Q: What does r2SCAN+D4 give for Al$_{4}$O$_{11}$As$_{2}$ (space group R32, #155) (temperature: 300)?
A: The lattice thermal conductivity along the most conductive direction at 300 K (BTE, r2SCAN) is 14.71 W/m·K, the mean κ$_{lat}$ at 300 K with no phonon–isotope scattering (r2SCAN phonon BTE) is 12.00 W/m·K, the 4ph scattering rate Γ$_{4ph}$ normalised by the total rate for heat-carrying modes at 300 K (BTE with r2SCAN force constants) is 8.5 %, the thermal-conductivity-weighted median phonon mean free path at 300 K from r2SCAN BTE calculations is 79.4 nm, the κ$_{lat}$ along the a axis at 300 K from the phonon Boltzmann equation in r2SCAN is 14.71 W/m·K and the phonon thermal conductivity along b at 300 K from r²SCAN Boltzmann transport calculations is 14.71 W/m·K.

Q: What does r²SCAN give for gallium aluminum nitride (Ga$_{3}$AlN$_{4}$) (space group Cm, #8)?
A: The lattice thermal conductivity along the most conductive direction at 300 K (BTE, r2SCAN) is 158.70 W/m·K.

Q: What does r²SCAN give for zirconium tin oxide (ZrSn$_{2}$O$_{6}$) (space group P4$_{2}$/mnm, #136) (temperature: 300)?
A: The lattice thermal conductivity along the most conductive direction at 300 K (BTE, r2SCAN) is 29.58 W/m·K, the mean κ$_{lat}$ at 300 K with no phonon–isotope scattering (r2SCAN phonon BTE) is 25.98 W/m·K, the 4ph scattering rate Γ$_{4ph}$ normalised by the total rate for heat-carrying modes at 300 K (BTE with r2SCAN force constants) is 3.8 %, the thermal-conductivity-weighted median phonon mean free path at 300 K from r2SCAN BTE calculations is 78.9 nm, the κ$_{lat}$ along the a axis at 300 K from the phonon Boltzmann equation in r2SCAN is 22.74 W/m·K and the phonon thermal conductivity along b at 300 K from r²SCAN Boltzmann transport calculations is 22.74 W/m·K.

Task: estimate the r²SCAN result for Cu$_{3}$Ag$_{3}$P$_{2}$S$_{8}$ (space group P1, #1).
Answer: lattice thermal conductivity along the most conductive direction at 300 K (BTE, r2SCAN) 0.65 W/m·K, mean κ$_{lat}$ at 300 K with no phonon–isotope scattering (r2SCAN phonon BTE) 0.60 W/m·K, 4ph scattering rate Γ$_{4ph}$ normalised by the total rate for heat-carrying modes at 300 K (BTE with r2SCAN force constants) 24.0 %, thermal-conductivity-weighted median phonon mean free path at 300 K from r2SCAN BTE calculations 29.7 nm, κ$_{lat}$ along the a axis at 300 K from the phonon Boltzmann equation in r2SCAN 0.60 W/m·K and phonon thermal conductivity along b at 300 K from r²SCAN Boltzmann transport calculations 0.58 W/m·K

Task: estimate the r²SCAN result for thallium copper sulfide (TlCu$_{3}$S$_{2}$) (space group P-3m1, #164) (temperature: 300).
Answer: lattice thermal conductivity along the most conductive direction at 300 K (BTE, r2SCAN) 1.03 W/m·K, mean κ$_{lat}$ at 300 K with no phonon–isotope scattering (r2SCAN phonon BTE) 0.84 W/m·K, 4ph scattering rate Γ$_{4ph}$ normalised by the total rate for heat-carrying modes at 300 K (BTE with r2SCAN force constants) 26.6 %, thermal-conductivity-weighted median phonon mean free path at 300 K from r2SCAN BTE calculations 2.8 nm, κ$_{lat}$ along the a axis at 300 K from the phonon Boltzmann equation in r2SCAN 1.03 W/m·K and phonon thermal conductivity along b at 300 K from r²SCAN Boltzmann transport calculations 1.03 W/m·K

Q: What does r²SCAN give for bismuth zinc oxide (Bi$_{2}$ZnO$_{6}$) (space group P4$_{2}$/mnm, #136) (temperature: 300, grain: 50) (remark: without scattering by electrons)?
A: The lattice thermal conductivity along the most conductive direction at 300 K (BTE, r2SCAN) is 7.94 W/m·K, the mean κ$_{lat}$ at 300 K with no phonon–isotope scattering (r2SCAN phonon BTE) is 7.89 W/m·K, the κ$_{lat}$ along the a axis at 300 K from the phonon Boltzmann equation in r2SCAN is 7.94 W/m·K, the phonon thermal conductivity along b at 300 K from r²SCAN Boltzmann transport calculations is 7.94 W/m·K and the lattice contribution to the c-axis thermal conductivity at 300 K from Boltzmann transport theory at the r2SCAN level is 7.67 W/m·K.

Task: estimate the r2SCAN+rVV10 result for magnesium beryllium telluride (MgBeTe$_{2}$) (space group I-42d, #122) (temperature: 300).
Answer: lattice thermal conductivity along the most conductive direction at 300 K (BTE, r2SCAN) 15.92 W/m·K, mean κ$_{lat}$ at 300 K with no phonon–isotope scattering (r2SCAN phonon BTE) 17.36 W/m·K, 4ph scattering rate Γ$_{4ph}$ normalised by the total rate for heat-carrying modes at 300 K (BTE with r2SCAN force constants) 14.1 %, thermal-conductivity-weighted median phonon mean free path at 300 K from r2SCAN BTE calculations 91.5 nm, κ$_{lat}$ along the a axis at 300 K from the phonon Boltzmann equation in r2SCAN 15.92 W/m·K and phonon thermal conductivity along b at 300 K from r²SCAN Boltzmann transport calculations 15.92 W/m·K

Q: What does r²SCAN give for rhenium gallium germanide (ReGaGe) (space group I4mm, #107)?
A: The lattice thermal conductivity along the most conductive direction at 300 K (BTE, r2SCAN) is 16.69 W/m·K.

Task: estimate the r²SCAN result for ThY$_{2}$Ge$_{4}$Si$_{8}$O$_{4}$ (space group R-3m, #166) (temperature: 300).
Answer: lattice thermal conductivity along the most conductive direction at 300 K (BTE, r2SCAN) 20.65 W/m·K, mean κ$_{lat}$ at 300 K with no phonon–isotope scattering (r2SCAN phonon BTE) 16.68 W/m·K, 4ph scattering rate Γ$_{4ph}$ normalised by the total rate for heat-carrying modes at 300 K (BTE with r2SCAN force constants) 5.6 %, thermal-conductivity-weighted median phonon mean free path at 300 K from r2SCAN BTE calculations 47.9 nm, κ$_{lat}$ along the a axis at 300 K from the phonon Boltzmann equation in r2SCAN 20.65 W/m·K and phonon thermal conductivity along b at 300 K from r²SCAN Boltzmann transport calculations 20.65 W/m·K

Q: What does r²SCAN give for monoclinic LaTaO4 (space group P21/c) (temperature: 300)?
A: The lattice thermal conductivity along the most conductive direction at 300 K (BTE, r2SCAN) is 4.11 W/m·K, the mean κ$_{lat}$ at 300 K with no phonon–isotope scattering (r2SCAN phonon BTE) is 2.88 W/m·K, the 4ph scattering rate Γ$_{4ph}$ normalised by the total rate for heat-carrying modes at 300 K (BTE with r2SCAN force constants) is 8.6 %, the thermal-conductivity-weighted median phonon mean free path at 300 K from r2SCAN BTE calculations is 9.3 nm, the κ$_{lat}$ along the a axis at 300 K from the phonon Boltzmann equation in r2SCAN is 1.90 W/m·K and the phonon thermal conductivity along b at 300 K from r²SCAN Boltzmann transport calculations is 2.68 W/m·K.